HSE06 gives CaCoGeO4 (Pnma) a sizes of the largest moments within atomic spheres (Co) of 2.65 μB. r²SCAN predicts that Mg2AuAl3 (P63/mmc) has an electrons per atom (filled shells, Au 5d) of 9.6, a band centre from the Fermi level (filled shells, Au 5d) of -6.26 eV, an electrons per atom (filled shells, Al 3p) of 2.8 and a band centre from the Fermi level (filled shells, Al 3p) of -4.04 eV. r²SCAN predicts that AgPb(CO3)2 (C2/c) has a net moment of 0.00 μB/atom. r2SCAN+U+rVV10 shifted to the HSE06 gap predicts that In2VBr4 (Pbam) has a refractive index at long wavelengths of 2.30, an electronic permittivity of 5.31, a refractive index at 589 nm of 2.49, a birefringence at long wavelengths of 0.036, a birefringence at 589 nm of 0.035 and an onset of direct absorption at 1 per μm of 1.92 eV. r²SCAN predicts that ScNi4Zn8 (I4/mmm) has a mean interband ε2 from 800 to 2500 nm of 28. HSE06 gives Y2PaMoO8 (Cmmm) a sizes of the largest moments within atomic spheres (Mo) of 0.50 μB. r2SCAN+U predicts that Rb2CuNiO4 (Fdd2) has a net moment of 0.00 μB/atom. r²SCAN gives Mg4MnNb3N8 (R-3m) an interband ε2 (0.5 eV) of 22, an interband ε2 (0.75 eV) of 7.7, an interband ε2 (1 eV) of 3.2, an interband ε2 (1.25 eV) of 1.6, an interband ε2 (1.5 eV) of 1.5 and an interband ε2 (2 eV) of 4.6. r²SCAN predicts that CaTiO3 (R-3) has a quadrupole coupling size (Ti) of 9.53 MHz, a highest NQR line (Ti) of 2.04 MHz, a field gradient Vzz (O) of -0.49 ×10²¹ V/m², a field gradient's asymmetry (O) of 0.53, a quadrupole coupling size (O) of 0.301 MHz and a highest NQR line (O) of 0.086 MHz. r²SCAN predicts that Mn4FeGa (C2/m) has an energy of formation of -0.11 eV/atom. r2SCAN+rVV10 predicts that Fe3Te2Se (Cmm2) has an electron mass (along a) of 1.9 m_e, an electron mass (along b) of 4.5 m_e and an electron mass (along c) of 30 m_e. r²SCAN gives EuAcPd4 (F-43m) a plasma frequency of 3.57 eV, a rms Fermi velocity of 3.88 ×10⁵ m/s, a resistivity times mean free path of 16.0 ×10⁻¹⁶ Ω m² and a spin polarisation of current of -8 %.